Simulation summary

| crystal | system | method | remark | initial-state Ga 1s binding energy relative to the average for gallium in the defect-free film [eV] | initial-state chemical shift of the Ga 1s XPS binding energy from the same atom's defect-free value [eV] |
|---|---|---|---|---|---|
| amorphous Ga-Zn oxide (Ga:Zn = 5:1) | Ga atom (neighbours O at 1.83, 1.94, 1.98 and 2.20 Å; H at 1.55 Å; nearest metal Ga at 3.00 Å; 1.55 Å from the defect) at interstitial H (charge -1; as H on metal; nearest metals Ga at 1.5 Å, Ga at 2.4 Å, Ga at 2.6 Å, Ga at 3.0 Å and Ga at 3.1 Å) | r2SCAN meta-GGA | not checked against measurements; a learned potential made the glass; usually not the lowest form at this charge; without the cell's charged background, about 0.2 eV higher per unit of positive charge; with the core hole its sign may differ | -0.62 | -0.56 |
| In-Ga-O in the amorphous phase (In:Ga at. ratio 3:1) | Ga atom (bonded to 4 O; 2.83 Å from the defect) at an O vacancy holding one H (charge +1; as H on metal; the missing O was bonded to 3 In; nearest metals In at 2.2 Å, In at 2.5 Å, In at 2.6 Å, In at 2.8 Å and Ga at 3.0 Å) | r2SCAN meta-GGA | not checked against measurements; a learned potential made the glass; without the cell's charged background, about 0.2 eV higher per unit of positive charge; with the core hole its sign may differ | 0.04 | -0.01 |